We ran r²SCAN on Hf5 Sc1 [#189] and found that its D_calc is 11.51 g cm⁻³, its energy above the convex hull of competing phases is -3 meV/atom, its atomisation energy per atom is 5.98 eV/atom and its electronic DOS g(EF) is 0.60 per eV per atom.
When Al1 Ca2 Zn16 [#160] is calculated with r²SCAN, the D_calc is 6.35 g cm⁻³, the energy above the convex hull of competing phases is 16 meV/atom, the atomisation energy per atom is 1.86 eV/atom and the electronic DOS g(EF) is 0.23 per eV per atom.
When Pt5ZnAl2 [Cmmm] is calculated with r²SCAN, the D_calc is 15.70 g cm⁻³, the energy above the convex hull of competing phases is 4 meV/atom, the atomisation energy per atom is 5.47 eV/atom and the electronic DOS g(EF) is 0.14 per eV per atom.
When Hf1 Se1 Te1 [#156] is calculated with r²SCAN+rVV10, the D_calc is 7.59 g cm⁻³, the energy above the convex hull of competing phases is 8 meV/atom, the atomisation energy per atom is 5.22 eV/atom and the electronic DOS g(EF) is 0.04 per eV per atom.
We ran r²SCAN on MoBe8Sn4Si3As16 [I-4] and found that its D_calc is 4.81 g cm⁻³, its energy above the convex hull of competing phases is 69 meV/atom and its atomisation energy per atom is 3.60 eV/atom.
In the lab, Ag1 Cd2 Ga1 S4 (orthorhombic, Pmn21) shows a density of 4.7557 g/cm³ (X-ray density). When Ag1 Cd2 Ga1 S4 [#3] is calculated with r²SCAN, the D_calc is 4.70 g cm⁻³, the energy above the convex hull of competing phases is 33 meV/atom and the atomisation energy per atom is 3.14 eV/atom.
When Cu8 Ge3 [#12] is calculated with r²SCAN+rVV10, the D_calc is 8.83 g cm⁻³, the energy above the convex hull of competing phases is 48 meV/atom, the atomisation energy per atom is 4.06 eV/atom and the electronic DOS g(EF) is 0.31 per eV per atom.
When Al3 Pd2 Sm1 [#191] is calculated with r²SCAN, the D_calc is 6.91 g cm⁻³, the energy above the convex hull of competing phases is -50 meV/atom and the electronic DOS g(EF) is 0.40 per eV per atom.
We ran r²SCAN on Pr17Dy6LuO36 [P1] and found that its D_calc is 6.76 g cm⁻³ and its energy above the convex hull of competing phases is 7 meV/atom.
As measured, Al1 Cu1 S4 Sn1 (α, cubic) has a density of 4.08 g/cm³ (direct density measurement). We ran r²SCAN+rVV10 on Al1 Cu1 S4 Sn1 [#74] and found that its D_calc is 4.27 g cm⁻³, its energy above the convex hull of competing phases is -16 meV/atom and its atomisation energy per atom is 4.17 eV/atom.
When Sr24Hf3TcO32 [Pm-3m] is calculated with HSEsol, the D_calc is 5.38 g cm⁻³ and the energy above the convex hull of competing phases is 26 meV/atom.
We ran r²SCAN+rVV10 on melilite-type Sr2Ga2GeO7 and found that its D_calc is 4.82 g cm⁻³, its energy above the convex hull of competing phases is 13 meV/atom and its atomisation energy per atom is 5.38 eV/atom.
When O24 Pb8 V1 Zr7 [#221] is calculated with r²SCANh, the D_calc is 8.12 g cm⁻³ and the energy above the convex hull of competing phases is 108 meV/atom.
We ran r²SCAN on Ba1 N2 Si1 [#64] and found that its D_calc is 5.27 g cm⁻³, its energy above the convex hull of competing phases is -133 meV/atom and its atomisation energy per atom is 5.44 eV/atom.
We ran r²SCAN on As3 Ni5 Rb1 [#63] and found that its D_calc is 7.25 g cm⁻³, its energy above the convex hull of competing phases is 49 meV/atom, its atomisation energy per atom is 3.94 eV/atom and its electronic DOS g(EF) is 0.59 per eV per atom.
When F48 Ga8 Ta7 V1 [#1] is calculated with r²SCAN, the D_calc is 4.28 g cm⁻³, the energy above the convex hull of competing phases is 84 meV/atom and the atomisation energy per atom is 4.97 eV/atom.